Calculated properties

r²SCAN gives the (11-20) surface plane of In3NPAs (space group P3m1) (6.0 Å thick film) an average nearest-neighbor distance ⟨d_NN⟩ of 2.345 Å, a film thickness (nucleus to nucleus) of 4.907 Å and a min. internuclear distance of 2.078 Å. PBE predicts that a neutral Si monovacancy (VSi) in nickel disilicide (space group I4/mcm) (biaxial ε_∥ = +0.8% on (001), 24 atoms/cell) has a mean density of states in a window of roughly ±0.4 eV centred on E_F of 0.325 states/eV per atom.